* SrLaPt2P2 (space group No. 194): r2SCAN reflectivity for light of wavelength 450 nm 32 %, reflectivity for light of wavelength 550 nm 36 %, reflectivity for light of wavelength 633 nm 41 %, reflectivity for light of wavelength 650 nm 44 %